Simulation summary

Compound, Symmetry, Method, Formation enthalpy [eV atom⁻¹]
Y₂VPd₉, P4/mmm, r²SCAN, -0.67
C₉H₈N₄, P4₂/n, r2SCAN+rVV10, 0.29
C6H8ClNO, P21/c, r2SCAN+rVV10, -0.31
MnIn4SnS8, R3m, r²SCAN, -0.72
ScZnGa₂, P4/mmm, r²SCAN, -0.50
Ni₃Rh₈, C2/m, r²SCAN, 0.04
Sc₆CoGa₂, P6̄2m, r²SCAN, -0.41
Sr2InGa2, P4/mbm, r²SCAN, -0.45